Simulation summary

gaseous AsO⁻, triplet, anion of: arsenic monoxide / ωB97X-D3(BJ) / ZPVE 0.055 eV / harmonic vibrational wavenumber 883 cm^-1
zinc- and tantalum-doped TiO2 anatase (1 Zn and 2 Ta in place of titanium in 8 formula units), lowest-energy config. found, stress σ = 0 / HSE06 on r2SCAN+rVV10 geometries (remark: the same calculation in r2SCAN+rVV10 missed its lab check; these methods wrongly put other TiO2 phases below rutile) / relative energy (rutile = 0) -63.8 meV per formula unit
wurtzite AlN co-doped with 12.5% Mg and 12.5% Hf on the cation sublattice, with the dopants filling adjacent basal planes one after another, variable-cell relaxation to zero stress, Al36Mg6Hf6N48 supercell, single-domain state / r²SCAN (remark: the same calculation in r2SCAN+rVV10 missed its lab check) / piezoelectric coefficient d33 5.6 pm/V / piezoelectric coefficient d31 -2.3 pm/V / piezoelectric coefficient d15 -5.0 pm/V / d33,f (clamped film, along c) 3.95 pm/V
Si0.5Ge0.5(100)-(2×1):Cl (1 Cl per dimer atom), reaction Cl* + Si2H6 → SiH3* + SiH3Cl, lateral cell area 1.22 nm², under 10 Pa of gas / transition-state theory on r2SCAN+rVV10 (remark: this method missed its lab check on sticking probabilities; a lower, reacted state exists; one random arrangement of the alloy; with estimated vibrations) / log10 of the net rate per site in s⁻¹ at 150 °C, for this reaction in the absence of competing ones -18.3 / log10 of the net rate per site in s⁻¹ at 250 °C, for this reaction in the absence of competing ones -14.7 / log10 of the net rate per site in s⁻¹ at 350 °C, for this reaction in the absence of competing ones -12.3 / log10 of the net rate per site in s⁻¹ at 450 °C, for this reaction in the absence of competing ones -10.4
gas-phase reaction PI → P + I / a collision-limit estimate on r2SCAN-D4//PBE0-D3(BJ) (remark: not checked against measurements) / log10 of the upper limit to the high-pressure-limit rate constant (s⁻¹) at 200 °C -10.5 / log10 of the upper limit to the high-pressure-limit rate constant (s⁻¹) at 300 °C -6.1 / log10 of the upper limit to the high-pressure-limit rate constant (s⁻¹) at 400 °C -3.1
reaction Sc(cyclo[C(CH2)CHCHCHCH])(MeCp)* → Sc(MeCp)* + cyclo[C(CH2)CHCHCHCH]* on Al/Sc-terminated Al3Sc(111) / optB88-vdW//rev-vdW-DF2 (remark: the same calculation in rev-vdW-DF2 missed its lab check; DFT didn't follow the whole path) / forward activation barrier from the adsorbed reactant 0.70 eV
Ruddlesden-Popper phase Sr2ZrO4, film orientation: (001), biaxial strain: 0%, SG: P42/ncm / r2SCAN+rVV10 (remark: not checked against measurements) / effective number of neighbours coordinating zirconium 6 / maximum displacement of zirconium atoms from their ideal sites 0.00 angstrom / maximum displacement of oxygen atoms from their ideal sites 0.42 angstrom
orthorhombic Hf3Ni4Ge4 (Immm, #71), r2SCAN-relaxed structure, a < b < c / r²SCAN / ballistic-limit conductance per cross-sectional area, current crossing the (111) plane 0.226 ×10¹⁵ S/m²
Li8Pb3 (R-3m), r2SCAN structure / LAK / average Fermi velocity 8.34 ×10⁵ m/s
gas-phase bond fission of TiFCl3 yielding TiCl3 + F / CCSD(T)//ωB97X-D3(BJ) (remark: not checked against measurements; some of this molecule's thresholds have a large triples correction) / bond dissociation energy at 0 K 5.58 eV
gas-phase dissociation Ir(hfac)(CO)2⁺ → Ir(hfac)(CO)⁺ + CO, hfac: hexafluoroacetylacetonato / ωB97M-V//ωB97X-D3(BJ) (remark: not checked against measurements; far from the other functionals) / D(0 K) 2.39 eV
the aqueous equilibrium [WO(O2)2(OH)(H2O)]⁻ ⇌ [WO(O2)2(OH)2]²⁻ + H⁺, ligand, in any protonation state: peroxide / ωB97M-V/C-PCM//B3LYP-D4 with no outer waters and a literature proton hydration energy (remark: the same calculation in ωB97M-V/SMD missed its lab check) / dissociation constant (pKa, 25 °C) 15.1
dipolar dissociation (DD) channel e⁻ + MnO2F → F⁻ + [MnO2]⁺ + e⁻ (gas phase) / PBE0-D3(BJ)//ωB97X-D3(BJ) (remark: not checked against measurements; the double hybrid and the other functionals disagree; a ground state's spin is unsure) / thermodynamic threshold energy at 0 K 11.29 eV
cubic BN (F-43m, #216), Co_B defect, charge state -1, 3 unpaired electrons / PBEsol (partly with r2SCAN force constants) + T-matrix (remark: not checked against measurements; the defect's scattering is probably a little low; a weak resonance can come from the cell's size; leaves out scattering by the defect's spin or reorientation) / phonon-scattering resonance frequency f_res 6.9 THz
intermediate in the aqueous oxidation of the Ge-Si bond of GeH2-Si on an edge of a ten-atom cage cut from silicon and capped with H, as on a (100) face, with Si elsewhere (a cluster model of SiGe) by HO2⁻, 3 further explicit waters, etchant at 1 mol/L, multistep oxidation; at this point: with the bond whole / ωB97M-V/SMD//B3LYP-D4 / Wiberg bond index (WBI) for the Ge-Si bond to the departing group 0.43 / intrinsic atomic orbital (IAO) charge on the Ge center -0.25 e / partial charge on the leaving silicon from intrinsic atomic orbital analysis 0.52 e
cyclo[C(CHCH3)CHCHCHCHCH](ads) on Mo(110) / RPBE//rev-vdW-DF2 (remark: the same calculation in rev-vdW-DF2 missed its lab check) / ΔE_form (ref. CH4(g) and H2(g)) 7.95 eV
the gas-phase dissociative electron attachment e⁻ + MoF5 → MoF4 + F⁻ / B2GP-PLYP-D3(BJ)//ωB97X-D3(BJ) (remark: not checked against measurements) / thermodynamic threshold energy at 0 K 0.65 eV
free-standing (110) slab of tetragonal (P42/nmc) HfO2 with 6 cation layers, indices for (a, b, c) = (3.6, 3.6, 5.2) Å, 1 NH3(ads) per 26 Å² on each side / one-shot HSE06 on r2SCAN+rVV10 orbitals and geometries (remark: not checked against measurements; the film left that phase as it relaxed, and what it became depends on the search; sensitive to the arrangement of H; the k-mesh can miss a band edge) / E_vac − E_VBM averaged over both surfaces 6.68 eV / electron affinity χ (two-surface average) 1.32 eV / computed E_gap (counting any surface states) 5.36 eV
the aqueous cleavage of the Ge-H bond of Ge(SiH3)F2-H (a cluster model of SiGe) by OH⁻, 3 further explicit waters, etchant at 1 mol/L, associative path / LC-ωPBE-D3(BJ)/SMD//B3LYP-D4 (remark: this method missed its lab check; rough, as its top isn't a saddle; ωB97M-V's barriers for Ge and SiGe are far above those from measured etch rates) / Gibbs free energy of activation ΔG‡ at 25 °C for the greatest climb from the reactants or any previously reached minimum 135.3 kJ mol⁻¹ / log10 of the reaction rate per bond in 1/s from the Eyring equation at 25 °C with 1 M etchant -10.9
initially bare Cu(100), then modified (added Cl: 3.9 per nm²), recoil ejection of Cl from the surface, kick along the outward normal to the Cl atom, which has 4 Cl-Cu bonds to the surface and is outermost, 1.01 nm² cell at 0 K / PBEsol on r2SCAN geometries (remark: the same calculation in r2SCAN missed its lab check on differences between elements' cohesive energies) / E_removal (neutral Cl to infinite separation, unrelaxed) 3.75 eV
(01-12) face of α-AlF3 after addition of one AlF3 formula unit, reaction Al* + 3 F* + 2 SiBr4(g) → AlFBr2(g) + 2 SiFBr3(g) at the added Al atom (originally bonded to 5 F), surface unit cell of 1.92 nm² / rev-vdW-DF2//r2SCAN+rVV10 (remark: r2SCAN+rVV10 missed its lab check on which materials etch) / net reaction energy per atom removed 2.38 eV
H-terminated Si(001)-(2×1) under +3.0% in-plane strain, reaction Si2H6(g) + H* → SiH3* + SiH4(g) (exchange with a surface group; the molecule's Si atom gives one of its own H atoms to the leaving group, and takes the surface's) at a surface Si atom, surface cell area 2.51 nm² / r2SCAN+rVV10 (remark: not checked against measurements) / activation energy with respect to the adsorbed reactant 1.91 eV / ETS − E(separated reactants) 1.53 eV / Ea,rev (from adsorbed products) 2.04 eV / energetic span δE, max(Ej − Ei) with state j after state i, desorption included 1.91 eV
Pb2ZrTiO6 (R3m), Ru on Ti's site / DD-RSH-CAM / nearest-neighbor Ru-O distance (charge state -4) 1.88 angstrom / displacement of Ru from the lattice site in charge state -4 1.02 angstrom
reaction Al(CH3)3* → Al(CH3)2* + CH3* on Al/Ni-terminated NiAl(110) precovered with 4.3 CO per nm², 0.94 nm² surface supercell / rev-vdW-DF2 / length of the breaking Al-C bond in the transition state 2.73 angstrom / rigid-slab imaginary frequency at the first-order saddle point, given as a positive number 88 cm^-1 / q_ads(TS), net Bader charge 0.18 e / ZPE correction to Ea,fwd -0.02 eV